Calculations on titanium on the tantalum site in Ta4CuGa (P4/mcc) (1 in 16) with r2SCAN+SOC yield a density of states within about 0.4 eV of the Fermi energy of 0.698 states/eV per atom. With PBEsol, we obtain for Ir4Ru (I4/m) a density of states within about 0.4 eV of the Fermi energy of 0.898 states/eV per atom.